First-principles data

HSE06@PBE predicts that SnGe2Te3 (#12) has a calculated bandgap energy of 0.59 eV.